First-principles data

Calculations on NaO<sub>4</sub>TaTl<sub>2</sub> (No. 8) with DFT (r2SCAN) (remark: without LO-TO splitting) yield a highest zone-center phonon of 838 cm⁻¹.